Calculated properties

[r2SCAN] ZnAl2O4 spinel (Fd-3m), (100) surface, ending in half a plane of Zn over 2 O: surface energy = 1.7 J/m²
[r2SCAN] RbH2PO2 (Pnma), (100) surface, ending in H over RbPO2: surface energy = 0.2 J/m²